DFT results

the HfSe(0001) surface (P-6m2) was studied in DFT (r2SCAN), where its work function equals 4.89 eV.
the Mo3N2(10-11) surface (R-3m) was studied in r2SCAN+rVV10, where its work function equals 4.61 eV.
The (11-22) surface of BaAu2 (P6/mmm) was studied in DFT (r2SCAN), where its work function equals 2.75 eV.
Within DFT (r2SCAN), the Hf2OsRh(110) surface (Fm-3m) is found to have a work function of 4.33 eV.
the LuRh3C(110) surface (Pm-3m) was studied in DFT (r2SCAN), where its work function equals 3.87 eV.
the Y3ZnN(001) surface (Pnma) was studied in DFT (r2SCAN), where its work function equals 2.55 eV.
the ordered Mg0.8Hg0.2(310) surface (I4/m) was studied in DFT (r2SCAN), where its work function equals 3.67 eV.
the AlB2-type yttrium diboride(0001) surface (P6/mmm) was studied in DFT (r2SCAN), where its work function equals 3.14 eV.